Computed values

Task: estimate the N12-SX result for orthorhombic La2LiO3H (Immm).
Answer: theoretical band gap 3.3 eV

Q: What does GGA-PBEsol give for an orthorhombic IrSbS(010) slab (Pca21) (6.0 Å thick film)?
A: The electron affinity χ is 4.5 eV.

Q: What does PET-MAD-S 1.6 (machine-learned potential) give for a tetragonal SnGa2Pt7(100) slab (I4/mmm) (8.1 Å thick film)?
A: The E_surf is 1.7 J m-2.

Task: estimate the PET-OMAD-S (machine-learned potential) result for trigonal Ag3Au2La4 (P-3m1).
Answer: lowest zone-centre optic mode frequency (negative when imaginary) 38.26 1/cm

Q: What does HISS give for orthorhombic VTaGe (Pnma)?
A: The mean density of states in a window of roughly ±0.4 eV centred on E_F is 0.260 states/eV per atom.

Q: What does M08-SO give for an In substitutional on Os (In_Os) in monoclinic OsK2Cs2O4 (C2/m) (1/4 substitution)?
A: The total spin magnetic moment of the cell is 5 μ_B and the largest on-site spin moment is 1.523 μ_B.

Q: What does HSE give for a nanosheet of monoclinic ordered MoSe0.5Te1.5 (P2/m) (2 monolayers)?
A: The m_e* is 0.61 m_0.

Task: estimate the GGA-PBEsol result for monoclinic GaB2P3 (Cm).
Answer: theoretical HOMO-LUMO gap 0.130 eV and theoretical widest gap in the density of states around E_F 0.220 eV